compound	method	remark	thermochemical threshold energy at 0 K [eV]
gas-phase dissociative ionization e⁻ + Mg(vinyl)2 → Mg(vinyl) + C2H3⁺ + 2 e⁻	ωB97M-V//ωB97X-D3(BJ)	not checked against measurements	11.61
the gas-phase dissociative ionization e⁻ + Si(NH2)(OMe) → Si(OMe) + NH2⁺ + 2 e⁻	B2GP-PLYP-D3(BJ)//ωB97X-D3(BJ)	not checked against measurements	15.48